First-principles data

Task: estimate the r²SCAN+rVV10 result for YCu3Sb3 (yttrium copper antimonide) in P63/m, #176.
Answer: ΔH_f -0.35 eV atom⁻¹

Q: What does r2SCAN meta-GGA give for Eu2Y2Se5 (europium yttrium selenide) in I4/mmm, #139?
A: The calculated energy gap is 0.00 eV.

Q: What does r²SCAN+rVV10 give for AuRhGe2S6 in Pc, #7?
A: The ΔH_f is -0.40 eV atom⁻¹.

Q: What does r2SCAN meta-GGA give for the Ti-Mn-Fe-Al compound Ti2Mn2FeAl in Cmcm, #63?
A: The shear modulus is 65 GPa and the Young modulus is 160 GPa.

Q: What does diffusion Monte Carlo on cohesion (with LDA's fixed nodes, against r²SCAN) give for CsCN in R3m, #160?
A: The ΔE_coh (DMC − DFT) is 0.06 eV atom⁻¹.

Task: estimate the r2SCAN meta-GGA result for GaHfN (gallium hafnium nitride) in Pma2, #28.
Answer: volume 14.1 Å³/atom

Task: estimate the r2SCAN meta-GGA result for the Ca-Nd-Co compound CaNdCo3 in Cmc21, #36.
Answer: calculated density 6.34 g/cc and Fermi-level density of states 0.493 per eV per atom

Task: estimate the PBEsol+DMFT at 600 K with a fixed double counting, paramagnetic result for the Nb-Cr-Al compound NbCr4Al8 in I4/mmm, #139 (double counting: fixed, bands: pbesol, kelvin: 600).
Answer: DMFT spectral gap in the paramagnetic state 0.0 eV, DMFT mass renormalization 1.73, Sommerfeld coefficient γ per formula unit from DMFT 45.1 mJ/(mol K²), largest PM-state long-lived site magnetic moment along one axis calculated with DMFT 0.82 μ_B and largest DMFT instantaneous on-site magnetic moment (z component) 2.19 μ_B